First-principles data

With hybrid DFT (HSE06), we obtain for Ba₂LuCuO₄ (P4/mmm) a calculated Eg of 3.20 eV. With DFT (r2SCAN), we obtain for the (110) surface of Mg3Rh2Al (Fd-3m) a surface energy γ of 1.48 J m-2.